1. Mn$_{4}$CoNiAl$_{2}$ intermetallic in P$\bar{4}$m2, tetragonal: SOGGA (remark: doubtful) magnetic moment per atom 0.46 μB/atom
2. Pd$_{3}$In intermetallic in Pm$\bar{3}$m, cubic, substitutional Lu impurity at the In site, site fraction 1/8: optPBE-vdW substitution energy E$_{sub}$ -2.01 eV